Calculated properties

At the MACE-MPA-0+D3(BJ) (machine-learned potential) level, 2H-SnS2 (P-3m1) shows an energy relative to the I-42d structure of -122.1 meV/atom.
According to LDA, the cadmium tin arsenide CdSnAs2 (P-4m2) has an energy relative to the I-42d structure of 22.18 meV/atom, a shear modulus (Hill average) of 24.11 GPa, a Young's modulus (Hill average) of 63.58 GPa, a Poisson's ratio (Hill average) of 0.319, a longitudinal speed of sound in a polycrystal of 3.945 km/s and a transverse speed of sound in a polycrystal of 2.036 km/s. Experimentally, CdSnAs2 (I-42d) has a Young's modulus of 75.3 GPa and a transverse speed of sound of 2.06 km/s.